First-principles data

According to r2SCAN+rVV10, antipolar orthorhombic (Pbca) HfO2 with Ce on 37.5% of the cation sites (stress-free, one quasi-random Hf20Ce12O64 cell) has an ECN(Ce) of 6.9, a mean bond length around Ce of 2.286 Å, an ECN(Hf) of 6.8, a mean bond length around Hf of 2.147 Å, an ECN(O) of 3.3 and a mean bond length around O of 2.186 Å.